* La$_4$RuZn$_2$ intermetallic (C2/m): DFT (r2SCAN) electrons per atom (filled shells, Zn 3d) 9.9, band centre from the Fermi level (filled shells, Zn 3d) -7.18 eV
* tantalum aluminum boride Ta$_4$AlB (P4/mcc): DFT (r2SCAN) absorption of a small sphere in water (400 to 700 nm) 11 μm²/μm³, absorption of a small sphere in water (700 to 1350 nm) 3.9 μm²/μm³
* Sr3Mn2NbO9 (P-3m1): r2SCAN+U net magnetic moment 0.00 μB per atom
* C$_7$H$_5$BrO$_2$ (C2/c): r2SCAN + SOC valence spin splitting 0.00 meV, valence spin splitting coefficient α 0.00 eV Å, conduction spin splitting 0.00 meV, conduction spin splitting coefficient α 0.00 eV Å
* cadmium manganese tin chloride CdMnSnCl$_6$ (P$\bar{3}$1c): r2SCAN+U+rVV10 shifted to the HSE06 gap refractive index at long wavelengths 1.99, electronic permittivity 3.97, refractive index at 589 nm 2.06, birefringence at long wavelengths 0.009, birefringence at 589 nm 0.008, Abbe number 18
* YPdGa$_4$ intermetallic (Cmcm): DFT (r2SCAN) unscreened plasma energy of free electrons 4.60 eV, least unscreened plasma energy over polarisations 3.65 eV, lowest plasmon 14.15 eV, plasmonic quality −ε1/ε2 at 633 nm 0.25, sunlight absorbed by an opaque piece 34 %, daylight through a 10 nm film 15 %
* Ca$_6$Pd$_5$Cu intermetallic (Immm): DFT (r2SCAN) reflectance (450 nm) 51 %, reflectance (550 nm) 68 %, reflectance (633 nm) 76 %, reflectance (650 nm) 77 %
* cesium manganese chloride CsMn$_4$Cl$_9$ (I4$_1$/a): r2SCAN+U+rVV10 net magnetic moment 0.00 μB per atom
* barium copper iridium oxide Ba$_2$CuIrO$_6$ (I4/mmm): r2SCAN+U electrons per atom (filled shells, Ba 5p) 5.9, band centre from the valence band top (filled shells, Ba 5p) -10.86 eV, electrons per atom (filled shells, Cu 3d) 9.1, band centre from the valence band top (filled shells, Cu 3d) -4.25 eV, electrons per atom (filled shells, Ir 5d) 6.1, band centre from the valence band top (filled shells, Ir 5d) -4.97 eV
* Y2RuCuC (P4/mmm): DFT (r2SCAN) states at the Fermi level 0.44 per eV per atom
* Ni$_8$Ga intermetallic (I4/mmm): DFT (r2SCAN) colour CIELAB (L*) 85, colour CIELAB (a*) -1, colour CIELAB (b*) 4, colour CIELAB (C*) 4
* MgPtZn2 (Fm-3m): DFT (r2SCAN) wavelength (dip in reflectance) 490 nm, reflectance (dip in reflectance) 22 %
* scandium iron carbide ScFe$_3$C (Pm$\bar{3}$m): DFT (r2SCAN) net magnetic moment 0.00 μB per atom
* sodium silver aluminum sulfide NaAgAl$_2$S$_4$ (I$\bar{4}$2m): DFT (r2SCAN) quadrupole coupling size (S) 15.8 MHz, highest NQR line (S) 8.14 MHz
* SrY$_2$Zn$_6$ intermetallic (P6/mmm): DFT (r2SCAN) interband ε2 (0.5 eV) 73, interband ε2 (0.75 eV) 39, interband ε2 (1 eV) 27, interband ε2 (1.25 eV) 23, interband ε2 (1.5 eV) 14, interband ε2 (2 eV) 7.7
* RhPt$_5$Cu$_2$ intermetallic (Pbam): DFT (r2SCAN) interband ε2 (3 eV) 11, interband ε2 (5 eV) 4.5
* cesium rubidium plutonium bromide Cs$_2$RbPuBr$_6$ (P2$_1$/c): r2SCAN+U mean Bader basin volume (Cs) 42.0 Å³, mean Bader basin volume (Rb) 29.1 Å³, mean Bader basin volume (Pu) 21.4 Å³, mean Bader basin volume (Br) 46.2 Å³
* NaCaHoBr6 (P-31c): r2SCAN+rVV10 shifted to the HSE06 gap (remark: 4f levels left out) onset of direct absorption at 1 per μm 5.62 eV, computed onset above band gap 0.25 eV, onset of direct absorption at 10 per μm 5.79 eV, direct absorption at 589 nm 0.00 per μm, efficiency of an ideal solar cell 0.5 μm thick by direct absorption 0.0 %
* gadolinium copper oxide GdCuO$_2$ (R$\bar{3}$m): DFT (r2SCAN) mean Bader basin volume (Gd) 15.0 Å³, mean Bader basin volume (Cu) 20.0 Å³, mean Bader basin volume (O) 14.5 Å³
* copper rhenium oxide CuReO$_4$ (I4$_1$cd): DFT (r2SCAN) field gradient Vzz (Cu) -2.32 ×10²¹ V/m², field gradient's asymmetry (Cu) 0.90, quadrupole coupling size (Cu) 12.3 MHz, highest NQR line (Cu) 6.96 MHz, field gradient Vzz (Re) -4.34 ×10²¹ V/m², field gradient's asymmetry (Re) 0.25
* La$_8$GeSe$_3$S$_4$ (R$\bar{3}$m): r2SCAN+rVV10 resistivity times mean free path along worst axis 28.6 ×10⁻¹⁶ Ω m²
* C$_{15}$H$_{20}$Cl$_2$N$_2$Ru (P$\bar{1}$): r2SCAN+rVV10 shifted to the HSE06 gap refractive index at 589 nm (at 22° from a) 1.78, refractive index at 589 nm (at 6° from b) 1.84, refractive index at 589 nm (at 27° from c) 1.88
* Ti₃AuN (Cmcm): DFT (r2SCAN) nearest neighbours (Ti–N) 2.07 Å, nearest neighbours (Ti–Au) 2.72 Å
* ThMoTe$_2$O$_9$ (C2/c): DFT (r2SCAN) formation energy -2.13 eV per atom
* silver palladium oxide AgPd$_3$O$_6$ (Cmmm): DFT (r2SCAN) log moment slope with log volume 0.27, hydrostatic bulk modulus 193 GPa
* NdSeF (P4/nmm): DFT (r2SCAN) shear modulus 48.5 GPa, Young's modulus 124 GPa, Poisson ratio 0.28, density 6.88 g/cm³, hydrostatic bulk modulus 94.9 GPa, universal anisotropy index 0.24
* SrIrSiN (P4/nmm): DFT (r2SCAN) electrons per atom (filled shells, Ir 5d) 8.2, band centre from the Fermi level (filled shells, Ir 5d) -3.47 eV, electrons per atom (filled shells, Si 3p) 2.3, band centre from the Fermi level (filled shells, Si 3p) -4.86 eV, electrons per atom (filled shells, N 2p) 4.6, band centre from the Fermi level (filled shells, N 2p) -2.84 eV
* bismuth gallium niobium oxide Bi$_6$GaNb$_3$O$_{18}$ (P1): DFT (r2SCAN) bulk over shear modulus 1.59, longitudinal sound speed 4.11 km/s, transverse sound speed 2.40 km/s, mean sound speed 2.66 km/s, Debye temperature 332 K, minimum lattice thermal conductivity 0.87 W/(m K)
* Cs$_4$Zn$_2$PbSn intermetallic (Amm2): DFT (r2SCAN) electron mass (along b) 0.49 m_e, electron mass (along c) 0.60 m_e, electron mass (along a) 1.2 m_e
* ThPtGa intermetallic (P$\bar{6}$2m): DFT (r2SCAN) volume 21.2 Å³ per atom
* ScCuAuZn intermetallic (F$\bar{4}$3m): DFT (r2SCAN) states at the Fermi level 0.50 per eV per atom
* C10H16N2S4 (P-1): r2SCAN+rVV10 distance to the next valence band 0.18 eV